heavily thallium-doped germanium (Fd-3m, 3.12% of sites substituted, 1.4×10²¹ cm⁻³), periodic array of neutral dopants, at the undoped r2SCAN lattice, no spin-orbit coupling, conduction band edge taken at L by TASK on r2SCAN geometries (remark: not checked against measurements) → impurity scattering potential for holes (rms matrix element times cell volume) at q = 0.78 Å⁻¹ and 0.40 eV from the valence band edge 160 eV Å³
InGaZnO4 in P2/m, interstitial H next to interstitial O, with its cations ordered, net spin 1 μB at charge +2 and 0 μB at charge +1, in a metastable form at charge +1 by DD-r2SCAN (remark: the pair isn't bound at some charges; from an extrapolated curve; such values missed their lab check) → reorganization energy in charge state +2, from the optimized geometry of charge state +1 1.38 eV
clean (0001) surface of ruthenium, F atom (bonded to C; F-C 1.35 Å; one of 3 alike) of intact adsorbed hexafluoroacetylacetone (enol), coverage 0.99 per nm² by RPBE ΔSCF on r2SCAN+rVV10 geometries (remark: its lab check passed, but had no case like this) → F 1s core-electron binding energy (CEBE) from EF on a scale anchored to one measured line 687.09 eV
monoclinic HfO2 in P21/c, interstitial Mo, charge -3, spin 1/2, about C1 symmetry, nucleus: Hf with 7 O at 2.06 to 2.34 Å and 1 Mo at 2.73 Å, 2.73 Å from the atom with the most spin by r2SCAN on HSE06 geometries (remark: this charge is never the stable one) → N↑ − N↓ in the atom's Voronoi cell 0.052 electrons
SiO₂ glass, one HCl molecule, at one cell's bottleneck, in a ring of 9 Si and 9 O atoms, centred 2.51 Å from the nearest atom of the undisturbed glass, closest contact H to O 1.70 Å by r2SCAN+rVV10 (remark: not checked against measurements; a learned potential made the glass) → overall permeation barrier along the optimal minimum-energy path (MEP) through the glass, referenced to the isolated gas species 0.11 eV, diffusion barrier (highest point on the lowest-barrier path through the glass, relative to the lowest-energy site) 0.53 eV, ZPE correction to the permeation barrier 0.06 eV
beta-Si₃N₄, Mg_{Si} defect, charge 0, Cs symmetry, local vibrational mode: the 5th highest of 6, mostly of atoms other than the defect's Mg, in a phonon gap by DFT-r2SCAN (remark: its lab check passed, but had no case like this; a nearby empty level may soften the modes too much) → harmonic isotopic frequency shift on replacing ²⁴Mg with ²⁶Mg at the defect's Mg site -3.5 cm-1, harmonic wavenumber shift Δν for ¹⁵N-for-¹⁴N substitution at one nitrogen atom 1.92 Å from the defect's magnesium -15.0 cm-1
Si(111):H (1 H per top Si) + 1.7 HCl/nm², recoil ejection of SiH2 from the surface, kick along the outward normal to the group SiH2 as a whole, which has 2 Si-Si bonds to the surface and whose Si lies 0.93 Å below the highest atom, 1.15 nm² cell at 0 K, one trajectory after a recoil of 6.658 eV by r2SCAN molecular dynamics → mag. moment on the SiH₂ (atomic spheres, 8.31 fs) 0.00 μ_B, mag. moment on the SiH₂ (atomic spheres, 17.41 fs) 0.00 μ_B, mag. moment on the SiH₂ (atomic spheres, 27.21 fs) 0.00 μ_B, mag. moment on the SiH₂ (atomic spheres, 41.74 fs) 0.00 μ_B, mag. moment on the SiH₂ (atomic spheres, 64.78 fs) 0.00 μ_B
bare Mo(110), tricarbonyl(cycloheptatriene)molybdenum adsorbed on a full inhibitor layer of butanal (bound by butanal → C4H7O* + ½ H2; 5.9 per nm²), less one molecule per cell,, 1.54 nm² cell, gas at 10 Pa by transition-state theory on r2SCAN+rVV10 (remark: not checked against measurements; with estimated vibrations) → log10 of the equilibrium site occupancy (fraction of sites) by the intact molecule at 250 °C, neglecting reactions -8.5
Rh + I system (two neutral atoms in free space), lowest electronic state found, positive if the I end is positive by scalar-relativistic r2SCAN → dipole moment at a separation of 1.4 Å -0.33 D, dipole moment at a separation of 1.5 Å -0.65 D, dipole moment at a separation of 1.6 Å -0.85 D, dipole moment at a separation of 1.8 Å -1.13 D, dipole moment at a separation of 2 Å -1.56 D, dipole moment at a separation of 2.2 Å -2.83 D
bare copper(111), reaction [CH3S]* + HfCl4 → Cl* + [CH3S]HfCl3 at a full inhibitor layer of methanethiol (bound by MeSH → CH3S* + ½ H2; 6.1 per nm²), 1.48 nm² cell, gas at 10 Pa by transition-state theory on r2SCAN+rVV10 (remark: not checked against measurements; from a constrained structure, not a true saddle; with estimated vibrations) → Arrhenius Ea of the reaction from the adsorbed state at 250 °C 0.62 eV, log10 of the pre-exponential factor for the reaction from the adsorbed state in s⁻¹ at 250 °C 13.1, log10 of the rate constant from the adsorbed state in s⁻¹ at 250 °C 7.2, log10 of the reactive uptake coefficient at 250 °C -6.3